DFT results

At the r²SCAN level, Al2Zn3Ag2 (C2/m) (remark: metallic, and in good metals electrons carry most of the heat) shows a B/G of 4.52, a v_l of 4.10 km/s, a sound velocity v_T (shear mode) of 1.70 km/s, a mean sound velocity v_m of 1.92 km/s, a T_Debye of 228 K and a minimum lattice thermal conductivity of 0.67 W/mK.
According to r²SCAN, ZrPdSb (Pnma) (remark: metallic, and in good metals electrons carry most of the heat) has a B/G of 4.05, a v_l of 4.53 km/s, a sound velocity v_T (shear mode) of 1.95 km/s, a mean sound velocity v_m of 2.21 km/s, a T_Debye of 243 K and a minimum lattice thermal conductivity of 0.64 W/mK.
At the r²SCAN level, IrSm2NaO6 (P2_1/c) shows a B/G of 2.25, a v_l of 5.06 km/s, a sound velocity v_T (shear mode) of 2.68 km/s, a mean sound velocity v_m of 2.99 km/s, a T_Debye of 383 K and a minimum lattice thermal conductivity of 1.1 W/mK.
At the r²SCAN level, Y5ScMg4 (P4/mmm) (remark: metallic, and in good metals electrons carry most of the heat) shows a B/G of 1.77, a v_l of 4.73 km/s, a sound velocity v_T (shear mode) of 2.68 km/s, a mean sound velocity v_m of 2.98 km/s, a T_Debye of 292 K and a minimum lattice thermal conductivity of 0.61 W/mK.
At the r²SCAN level, Ca3CoC3N3 (P6_3/m) shows a B/G of 2.97, a v_l of 6.26 km/s, a sound velocity v_T (shear mode) of 3.02 km/s, a mean sound velocity v_m of 3.39 km/s, a T_Debye of 408 K and a minimum lattice thermal conductivity of 1.1 W/mK.
According to r²SCAN, AuAg3Sc (Cm) (remark: metallic, and in good metals electrons carry most of the heat) has a B/G of 2.68, a v_l of 3.98 km/s, a sound velocity v_T (shear mode) of 1.99 km/s, a mean sound velocity v_m of 2.23 km/s, a T_Debye of 255 K and a minimum lattice thermal conductivity of 0.65 W/mK.
According to r²SCAN, CaN6 (Fddd) has a B/G of 1.99, a v_l of 6.21 km/s, a sound velocity v_T (shear mode) of 3.41 km/s, a mean sound velocity v_m of 3.80 km/s, a T_Debye of 479 K and a minimum lattice thermal conductivity of 1.3 W/mK.
According to r²SCAN, Ga4Ca5 (C2/m) (remark: metallic, and in good metals electrons carry most of the heat) has a B/G of 1.64, a v_l of 4.49 km/s, a sound velocity v_T (shear mode) of 2.60 km/s, a mean sound velocity v_m of 2.89 km/s, a T_Debye of 286 K and a minimum lattice thermal conductivity of 0.60 W/mK.
According to r²SCAN, TbTaO4 (C2/c) has a B/G of 2.14, a v_l of 5.46 km/s, a sound velocity v_T (shear mode) of 2.93 km/s, a mean sound velocity v_m of 3.27 km/s, a T_Debye of 421 K and a minimum lattice thermal conductivity of 1.2 W/mK.
At the r²SCAN level, Fe7Ni2 (P-3m1) (remark: metallic, and in good metals electrons carry most of the heat) shows a B/G of 2.10, a v_l of 6.14 km/s, a sound velocity v_T (shear mode) of 3.31 km/s, a mean sound velocity v_m of 3.70 km/s, a T_Debye of 486 K and a minimum lattice thermal conductivity of 1.4 W/mK.
At the r²SCAN level, RuNb4S8 (P63/mmc) (remark: metallic, and in good metals electrons carry most of the heat) shows a B/G of 1.41, a v_l of 6.21 km/s, a sound velocity v_T (shear mode) of 3.75 km/s, a mean sound velocity v_m of 4.14 km/s, a T_Debye of 473 K and a minimum lattice thermal conductivity of 1.1 W/mK.
At the r²SCAN level, RuPdAg2F8 (P-1) shows a B/G of 3.65, a v_l of 3.05 km/s, a sound velocity v_T (shear mode) of 1.37 km/s, a mean sound velocity v_m of 1.54 km/s, a T_Debye of 188 K and a minimum lattice thermal conductivity of 0.54 W/mK.
According to r2SCAN+rVV10, ScYSb2 (R-3m) (remark: metallic, and in good metals electrons carry most of the heat) has a B/G of 1.68, a v_l of 4.64 km/s, a sound velocity v_T (shear mode) of 2.67 km/s, a mean sound velocity v_m of 2.97 km/s, a T_Debye of 294 K and a minimum lattice thermal conductivity of 0.61 W/mK.
According to r²SCAN, NbAuBi (I4/mmm) (remark: metallic, and in good metals electrons carry most of the heat) has a B/G of 3.16, a v_l of 3.12 km/s, a sound velocity v_T (shear mode) of 1.47 km/s, a mean sound velocity v_m of 1.66 km/s, a T_Debye of 176 K and a minimum lattice thermal conductivity of 0.43 W/mK.
According to r²SCAN, CoFe2Ti3 (P4/mmm) (remark: metallic, and in good metals electrons carry most of the heat) has a B/G of 1.58, a v_l of 6.13 km/s, a sound velocity v_T (shear mode) of 3.59 km/s, a mean sound velocity v_m of 3.98 km/s, a T_Debye of 502 K and a minimum lattice thermal conductivity of 1.3 W/mK.
At the r²SCAN level, NbTiZr2O (P4/mmm) (remark: metallic, and in good metals electrons carry most of the heat) shows a B/G of 2.23, a v_l of 6.04 km/s, a sound velocity v_T (shear mode) of 3.20 km/s, a mean sound velocity v_m of 3.58 km/s, a T_Debye of 416 K and a minimum lattice thermal conductivity of 1.1 W/mK.